First-principles data

Within r2SCAN-D4//ωB97X-D3(BJ), the gas-phase ion-pair formation e⁻ + SnF2(NH2)2 → SnF(NH2)2⁺ + F⁻ + e⁻ (remark: not checked against measurements) is found to have a 0 K thermochemical limit for the reaction of 9.17 eV.
a slab model of the tetragonal HfO₂ (100) surface (P42/nmc, free-standing, 8 cation layers) (indexed on a 3.6 × 3.6 × 5.2 Å cell, with 4 H2O taken up on each face per 37 Å² cell) was studied in r2SCAN on r2SCAN+rVV10 geometries (remark: not checked against measurements), where its total energy of the corresponding bulk phase relative to the bulk m-phase (P21/c) equals 147.5 meV per cation.
Within ωB97M-V//ωB97X-D3(BJ), the gas-phase ion-pair formation e⁻ + ZnH(CF3) → Zn(CF3)⁺ + H⁻ + e⁻ (remark: not checked against measurements) is found to have a 0 K thermochemical limit for the reaction of 10.82 eV.
Within HSE06 ΔSCF on r2SCAN geometries, an O atom (neighbours Ga at 1.84 Å (which has 4 O), Ga at 1.90 Å (5 O), Ga at 1.91 Å (3 O); 3.06 Å from the defect) at an O vacancy (charge 0; the missing O was bonded to 3 Ga; nearest metals Ga at 1.5 Å, Ga at 1.7 Å, Ga at 2.2 Å, Ga at 3.3 Å and Ga at 3.5 Å) in amorphous Ga₂O₃ (a-Ga₂O₃) (remark: not checked against measurements; a learned potential made the glass) is found to have an oxygen 1s core-level binding energy minus its mean value in the film without defects of 0.01 eV.
An N atom (bonded to 1 H at 1.00 Å and 3 Ga at 1.95 Å; bonded to the added H; 6.4 Å into the GaN from the interface at the N face (000-1) of GaN) at interstitial H (charge +1; 5.4 Å into the GaN from the interface at the N face (000-1) of GaN) in a stack of pseudomorphic Al0.25Ga0.75N on GaN(0001) was studied in r2SCAN ΔSCF on HSE06 geometries (remark: atoms' shifts narrowly missed their lab check; one small model of the interface; the alloy is an ordered stand-in), where its N 1s BE shift (reference: mean line position inside defect-free GaN) equals 1.25 eV.
The band of the Si-O stretch of OH bonded to Si (mixed with the bend of OH bonded to Si; motion of the slab's own bonds; one mode per cell) at the reacting site before the step Hf-O-H* + SiH3(NiPr2) → Hf-O-SiH3* + HNiPr2 (earlier: HfCl4 binds at O-H and loses Cl as HCl, then H2O replaces the grafted group's Cl with OH, releasing HCl (three times)) on (101)-oriented alpha-cristobalite SiO₂ with 4.9 Q3 Si-OH surface sites per nm² (1.6 nm² cell) was studied in r2SCAN+rVV10 (remark: not checked against measurements), where its infrared intensity per cell for polarization perpendicular to the surface equals 60 km/mol.
Within r2SCAN-D4//ωB97X-D3(BJ), gaseous Ni(O2CH)2⁺ (doublet, cation of: bis(formato)nickel) is found to have an electronic energy difference E(quartet) − E(doublet) of 1.32 eV.
the Σ9 (110)/(-7-78)[1-10] asymmetric tilt grain boundary in bcc W was studied in PBEsol (remark: the same calculation in r2SCAN missed its lab check), where its γGB equals 2.814 J/m2.
Within r2SCAN+rVV10, the reaction C5H14NSi* + H2 → SiMe3(NMe2) + H* at a full inhibitor layer of (dimethylamino)trimethylsilane (bound by SiMe3(NMe2) → SiC5H14N* + ½ H2; 1.9 per nm²) on bare ruthenium(0001) (1.57 nm² cell) (remark: this method missed its lab check on layers' densities and losses) is found to have an energy of the adsorbed products relative to the separated reactants of -0.58 eV, a reaction energy including product desorption, relative to the separated reactants of 0.61 eV and a desorption energy E_des of the gas-phase product of 1.19 eV.
Within r²SCAN, an In atom (bonded to 6 O; 2.68 Å from the defect) at an O vacancy holding two H (charge 0; as two H on metals; the missing O was bonded to 2 Ga and 1 Zn; nearest metals Ga at 1.7 Å, Zn at 2.0 Å, Ga at 2.0 Å, Ga at 3.1 Å and In at 3.4 Å) in amorphous InGaZnO_x (In/Ga/Zn molar ratio 1/3/2) (remark: such values missed their lab check, which had only other elements; a learned potential made the glass) is found to have an indium-115 quadrupolar coupling C_Q of 321 MHz and an EFG tensor asymmetry of 0.63.
Within HSE06 on r2SCAN geometries, an excess Sn atom in non-crystalline AlN (charge +1, mean over cells) (remark: not checked against measurements; a learned potential made the glass; charge or spin leaves the guest in some cells) is found to have an effective migration barrier over 10 Å, measured from the lowest site of 4.57 eV.
Within optB88-vdW//r2SCAN+rVV10, the reaction Si-H* + SiHCl3 → Si-Cl* + SiH2Cl2 on Si0.5Ge0.5(100)-(2×1), with one H on each dimer atom (1.22 nm² cell) (remark: r2SCAN+rVV10 missed its lab check on barriers; one random arrangement of the alloy) is found to have a ΔE‡ (from the adsorbed state) of 1.45 eV and a saddle-point energy relative to the isolated reactants of 1.03 eV.
Within r2SCAN+rVV10, the reaction Ga* + 3 F* + 2 CH4(g) → GaF(CH3)2(g) + 2 HF(g) at the added Ga atom (originally bonded to 6 F) on GaF₃(01-12) with one added GaF₃ unit (2.01 nm² cell) (remark: this method missed its lab check on which materials etch) is found to have an overall reaction energy per atom removed of 4.62 eV.
gaseous Pd(hfac)⁻ (singlet, anion of: (hexafluoroacetylacetonato)palladium) was studied in PBE0-D3(BJ)//ωB97X-D3(BJ), where its ΔE_elec(triplet − singlet) equals 0.37 eV.
The ligand transfer F* + Sn(acac)2 → acac* + SnF(acac), which hands acac to a top Al atom (originally bonded to 5 F) on α-AlF₃(01-12), five-coordinated site (1.92 nm² cell) was studied in HSE06-D3(BJ)//r2SCAN+rVV10 (remark: not checked against measurements), where its reaction energy at infinite separation of both reactants and products equals -1.47 eV, its reaction energy with products still adsorbed, relative to the separated reactants equals -2.47 eV and its desorption energy of the product molecule equals 1.00 eV.
O-vacancy defect near the interface of an amorphous Al₂O₃ film on amorphous InGaZnO₄ (0.7 Å into the amorphous InGaZnO4 from interface 2, at a site bonded to 1 Al + 1 Ga + 1 In) was studied in r²SCAN (remark: one site in one model; a metastable level in HSE06; the glass itself may hold the carrier; the same calculation in HSE06 missed its lab check), where its thermodynamic transition level ε(+1/0) relative to the valence band maximum of amorphous InGaZnO₄ equals 1.00 eV.
The reaction AcOH → C2H4O2* (in which the surface's Si-Si bond parts; AcOH = acetic acid) on Si(100)-(2×1), with one H on each dimer atom (1.18 nm² cell) was studied in HSE06-D3(BJ)//r2SCAN+rVV10 (remark: r2SCAN+rVV10 missed its lab check on barriers), where its ΔE‡ (from the adsorbed state) equals 1.56 eV and its saddle-point energy relative to the isolated reactants equals 1.20 eV.
Within scalar-relativistic MP2, an isolated neutral N–Re atom pair (lowest electronic state found, head-on collision, by centre-of-mass energy) (remark: not checked against measurements) is found to have a minimum internuclear distance at a collision energy of 300 eV of 0.661 Å, a minimum internuclear distance at a collision energy of 1000 eV of 0.4608 Å and a minimum internuclear distance at a collision energy of 3000 eV of 0.3111 Å.
the reaction CH3CH* → CH3* + CH* on Si-terminated Mo5Si3(110) was studied in RPBE//rev-vdW-DF2, where its Ea from the adsorbed reactant equals 1.92 eV.
Within r2SCAN-D4//ωB97X-D3(BJ), the gas-phase dissociation SiH3(CH2tBu) → SiH2(CH2tBu) + H (remark: not checked against measurements) is found to have a bond cleavage energy at 0 K of 3.71 eV.
Within rev-vdW-DF2//r2SCAN+rVV10, the reaction 1/2 Cl2(g) → Cl(surface) on initially clean InP(110) after adsorption of 1.4 Cl atoms per nm² (1.47 nm² cell) (remark: r2SCAN+rVV10 missed its lab check on metals) is found to have an average ΔE of reaction over the coverage range from zero to the present coverage of -1.56 eV.
polar orthorhombic (Pca21) ZrO2 with Lu on 3.12% of the cation sites and Nb on 3.12% of the cation sites (stress-free, one quasi-random Zr30LuNbO64 cell, uniform polarization reversal with the polar and spacer layers swapping roles) was studied in r2SCAN+rVV10 (remark: the band's highest image may be no saddle; another path to the same state is lower), where its transition-state volume per cation equals 36.87 Å³ and its calculated bandgap (at the transition state) equals 4.11 eV.
Within rev-vdW-DF2, CH₂CH₂I on the (110) surface of molybdenum precovered with 2.7 CH₂CHCH₂ species per nm² (1.12 nm² cell) is found to have a closest C(ads)–Mo(surf) contact of 2.30 Å, a closest H(ads)–Mo(surf) contact of 2.06 Å, a maximum C-H bond length within the adsorbate of 1.15 Å, an intra-adsorbate C–C bond length of 1.49 Å and an intra-adsorbate C–I bond length of 2.29 Å.
interstitial O at the coincidence interface of NiAl(110) with O-terminated α-quartz SiO2(0001) (one solute atom per 1.74 nm², matched at 15:8 surface cells, rotated by 30°, SiO2 strained by 2.9% and 0.8%) was studied in RPBE (remark: the same calculation in r2SCAN missed its lab check; an idealized interface, with no sites tried inside the SiO2; the partner has distorted; the fracture surfaces are metastable; the conductor would break within itself first; the bare oxygen-rich face may have a lower form), where its solute-induced change in the work of separation per solute atom in the Rice-Wang model, solute on the NiAl side after fracture (negative = embrittling) equals -0.96 eV.
Within r²SCAN, a Ga atom (bonded to 5 O; 3.39 Å from the defect) at interstitial H (charge -1; as H on metal; nearest metals Ga at 1.7 Å, Ga at 2.2 Å, In at 2.3 Å, In at 2.9 Å and Ga at 3.1 Å) in amorphous In-Ga oxide (In:Ga = 1:1) (remark: such values missed their lab check; a learned potential made the glass; usually not the lowest form at this charge; includes a lasting rearrangement of the glass) is found to have a C_Q(⁷¹Ga) of -9.3 MHz and an EFG tensor asymmetry of 0.72.
Within PBE0-D3(BJ), the gas-phase reaction AlH3 → AlH2 + H (remark: not checked against measurements) is found to have a bond dissociation enthalpy at 298 K of 333.3 kJ mol⁻¹ and a ΔS_rxn at 298 K and 1 bar of 121 J/(mol K).
Within r2SCAN ΔSCF on HSE06 geometries, the mean line of the regular Si atoms inside the 4H-SiC in a stack of 4H-SiC(0001) with an overlayer of Al₂O₃ (remark: one small model of the interface) is found to have a Si 2p XPS peak position in binding energy (4H-SiC VBM at zero, calibrated to one measured peak) of 99.61 eV.
Within PBEsol, layered hexagonal (held flat) GaN with Zn on 4.17% of the cation sites and Zr on 4.17% of the cation sites (stress-free, one quasi-random Ga44Zn2Zr2N48 cell) (remark: not checked against measurements) is found to have a unit-cell edge length a of 3.328 Å and a c of 4.725 Å.
Within HSE06 on r2SCAN geometries, an O atom (bonded to 3 Ga; 3.47 Å from the defect) at interstitial H (charge -1; as H on metal; nearest metals Ga at 1.6 Å, Ga at 2.6 Å, Ga at 3.1 Å, Ga at 3.2 Å and Ga at 3.3 Å) in amorphous In-Ga oxide (In:Ga = 1:5) (remark: such values missed their lab check; a learned potential made the glass; usually not the lowest form at this charge) is found to have a ¹⁷O C_Q of -4.59 MHz.
Within scalar-relativistic r2SCAN, an isolated neutral Cr–Nb atom pair (lowest electronic state found, relative to the separate atoms) (remark: not checked against measurements) is found to have a V(r = 1.2 Å) of 30.65 eV, a V(r = 1.3 Å) of 15.96 eV, a V(r = 1.4 Å) of 7.358 eV, a V(r = 1.5 Å) of 2.645 eV, a V(r = 1.6 Å) of 0.375 eV and a V(r = 1.8 Å) of -1.337 eV.
The reaction N-H* + Hf(NMe2)4 → N-Hf(NMe2)3* + HNMe2 (Hf(NMe2)4 = tetrakis(dimethylamido)hafnium) at a full inhibitor layer of acetylacetone (enol) (bound by Hacac + NH2* → C5H7O2* + NH3; 3.4 per nm²), less one molecule per cell, on amorphous Si3N4 with 4.3 NH2 and 4.3 NH per nm² (1.16 nm² cell) was studied in rev-vdW-DF2//r2SCAN+rVV10 (remark: not checked against measurements; its edge-sharing tetrahedra may be unusually reactive; one patch of a glass that a learned potential made; the slab has a lower form), where its saddle-point energy relative to the isolated reactants equals 1.43 eV, its ΔE‡ (from the adsorbed state) equals 2.33 eV, its change in transition-state energy due to the inhibitor (inhibited − uninhibited, most favorable site on each) equals 2.07 eV, its energy of the adsorbed products relative to the separated reactants equals 1.04 eV and its reaction energy including product desorption, relative to the separated reactants equals 0.92 eV.
Within LAK + Boltzmann transport with a constant mean free path, Y₂ReC₂ in Pnma (r2SCAN structure, axes b < a < c) (remark: not checked against measurements) is found to have a three-axis average of the transverse orbital MR at a field-mean free path product of 100 T nm of 1.9 %, a three-axis average of the transverse orbital MR at a field-mean free path product of 1000 T nm of 41 %, a longitudinal orbital magnetoresistance Δρ/ρ at Bℓ = 100 T nm, averaged over three axes of 0.87 % and a longitudinal orbital magnetoresistance Δρ/ρ at Bℓ = 1000 T nm, averaged over three axes of 18 %.